Crystal & Case & Method & Remark & Bader charge of Mo (ground state) [e] & Bader charge of Mo (with the core hole, counting its charge) [e] \\
\hline
pristine Mo(110) & surface Mo atom (bonded to 10 Mo, and to W of the adsorbate; level with the adsorbate-free surface's top heavy atom; one of 2 alike) beside reacted WCl5 (split into ClW (on Mo) and 4 × Cl (on Mo)), at a coverage of 0.89/nm² & r2SCAN on r2SCAN+rVV10 geometries & other products may be lower & 0.00 & -0.48 \\